Calculations on AlMe3 adsorbed on fluorinated monoclinic HfO2(001), with 7.6 bridging F per nm² (coverage 0.95 per nm², intact) with ωB97M-V//r2SCAN+rVV10 (remark: not checked against measurements; one of several forms of this termination; counts from the monomer, though the vapour can be largely dimers; the surface is metastable, as it has a lower form) yield an adsorption energy (negative if bound) of -1.79 eV.